According to DFT (r2SCAN), rhombohedral Cr2AlC (space group R-3m, #166) has an ε2^inter(3 eV) of 15 and an ε2^inter(5 eV) of 13. According to DFT (r2SCAN), orthorhombic YRhPt (space group Imma, #74) has an ε2^inter(3 eV) of 15 and an ε2^inter(5 eV) of 6.2. According to r²SCAN+rVV10, orthorhombic BaCaAuTe3 (space group Cmcm, #63) has an ε2^inter(3 eV) of 3.3 and an ε2^inter(5 eV) of 8.7. According to DFT (r2SCAN), tetragonal Y3Pd12Sb (space group P4/mmm, #123) has an ε2^inter(0.5 eV) of 44, an ε2^inter(0.75 eV) of 33, an ε2^inter(1 eV) of 27, an ε2^inter(1.25 eV) of 21, an ε2^inter(1.5 eV) of 20 and an ε2^inter(2 eV) of 18. At the DFT (r2SCAN) level, WNi3 (space group Pmmn) shows an ε2^inter(3 eV) of 31 and an ε2^inter(5 eV) of 10. At the DFT (r2SCAN) level, Y2MgPt3Si4 (space group P-4m2) shows an ε2^inter(3 eV) of 12 and an ε2^inter(5 eV) of 8.7. At the DFT (r2SCAN) level, cubic Laves phase LaAl2 (space group Fd-3m, #227) shows an ε2^inter(3 eV) of 17 and an ε2^inter(5 eV) of 7.7. According to DFT (r2SCAN), TaP4 (space group C2/c) has an ε2^inter(3 eV) of 12 and an ε2^inter(5 eV) of 14. According to DFT (r2SCAN), orthorhombic Ta2Pd8Al (space group Immm, #71) has an ε2^inter(0.5 eV) of 32, an ε2^inter(0.75 eV) of 27, an ε2^inter(1 eV) of 27, an ε2^inter(1.25 eV) of 28, an ε2^inter(1.5 eV) of 25 and an ε2^inter(2 eV) of 31. According to DFT (r2SCAN), tetragonal FeRh4ZnAl2 (space group P4/mmm, #123) has an ε2^inter(3 eV) of 18 and an ε2^inter(5 eV) of 5.2. At the DFT (r2SCAN) level, monoclinic La5YN5 (space group C2/m, #12) shows an ε2^inter(0.5 eV) of 9.6, an ε2^inter(0.75 eV) of 3.7, an ε2^inter(1 eV) of 2.0, an ε2^inter(1.25 eV) of 1.6, an ε2^inter(1.5 eV) of 1.4 and an ε2^inter(2 eV) of 2.6. At the DFT (r2SCAN) level, monoclinic Ba2AgAu6Sn (space group C2/m, #12) shows an ε2^inter(3 eV) of 6.2 and an ε2^inter(5 eV) of 4.7. At the DFT (r2SCAN) level, hexagonal Zr5Ir3 (space group P63/mcm, #193) shows an ε2^inter(3 eV) of 18 and an ε2^inter(5 eV) of 11. At the DFT (r2SCAN) level, hexagonal LaRh3Cu2 (space group P6/mmm, #191) shows an ε2^inter(0.5 eV) of 94, an ε2^inter(0.75 eV) of 62, an ε2^inter(1 eV) of 51, an ε2^inter(1.25 eV) of 57, an ε2^inter(1.5 eV) of 36 and an ε2^inter(2 eV) of 25. At the DFT (r2SCAN) level, cubic GdAg2In (space group Fm-3m, #225) shows an ε2^inter(0.5 eV) of 26, an ε2^inter(0.75 eV) of 27, an ε2^inter(1 eV) of 27, an ε2^inter(1.25 eV) of 23, an ε2^inter(1.5 eV) of 28 and an ε2^inter(2 eV) of 10. At the DFT (r2SCAN) level, ScRh4CuIn2 (space group P4/mmm) shows an ε2^inter(0.5 eV) of 44, an ε2^inter(0.75 eV) of 30, an ε2^inter(1 eV) of 27, an ε2^inter(1.25 eV) of 25, an ε2^inter(1.5 eV) of 25 and an ε2^inter(2 eV) of 25. According to DFT (r2SCAN), tetragonal GdTc2P2 (space group I4/mmm, #139) has an ε2^inter(3 eV) of 13 and an ε2^inter(5 eV) of 9.9. According to DFT (r2SCAN), orthorhombic CaMgPtGa (space group Cmc21, #36) has an ε2^inter(3 eV) of 11 and an ε2^inter(5 eV) of 4.1. According to DFT (r2SCAN), TiNbP2 (space group P-3m1) has an ε2^inter(0.5 eV) of 67, an ε2^inter(0.75 eV) of 34, an ε2^inter(1 eV) of 30, an ε2^inter(1.25 eV) of 28, an ε2^inter(1.5 eV) of 27 and an ε2^inter(2 eV) of 20. At the DFT (r2SCAN) level, Rh5PdAl6 (space group Immm) shows an ε2^inter(3 eV) of 8.9 and an ε2^inter(5 eV) of 5.1. At the DFT (r2SCAN) level, orthorhombic Th2RuB10 (space group Pbam, #55) shows an ε2^inter(3 eV) of 11 and an ε2^inter(5 eV) of 10. According to DFT (r2SCAN), Zr6Pd7Ga16 (space group Fm-3m) has an ε2^inter(0.5 eV) of 31, an ε2^inter(0.75 eV) of 27, an ε2^inter(1 eV) of 35, an ε2^inter(1.25 eV) of 39, an ε2^inter(1.5 eV) of 31 and an ε2^inter(2 eV) of 25. According to DFT (r2SCAN), TbOsB4 (space group Pbam) has an ε2^inter(3 eV) of 13 and an ε2^inter(5 eV) of 12. At the DFT (r2SCAN) level, hexagonal HfRh6SiP3 (space group P-6, #174) shows an ε2^inter(3 eV) of 16 and an ε2^inter(5 eV) of 10.